Calculated properties

the reaction Ir(C2H4)2(Cp)* → Ir(C2H4)(Cp)* + C2H4* on Ir(111) precovered with 3.7 NH per nm², 1.61 nm² cell / optB88-vdW//rev-vdW-DF2 (remark: the same calculation in rev-vdW-DF2 missed its lab check on clean surfaces' barriers; the layer has a lower arrangement that the search missed; the search may have missed a lower arrangement of the layer; a lower path, on which other bonds change too, may exist; DFT didn't follow the whole path; it binds differently on the clean surface; the clean surface's value is doubtful) / ETS(covered) − ETS(clean), both relative to the gas phase 0.71 eV
cubic BN (F-43m) containing 1.3×10²¹ cm⁻³ substitutional Si on B sites (1.56% site fraction), non-SOC calculation, ordered array of neutral impurities, host at its undoped r2SCAN lattice constants / HSE06 on r2SCAN geometries (remark: not checked against measurements) / rigid-band EF − E_CBM of the pure host at equal electron concentration 0.494 eV / rigid-band density of states at the Fermi level of the undoped host at the same electron concentration 4.2e+21 per eV per cm³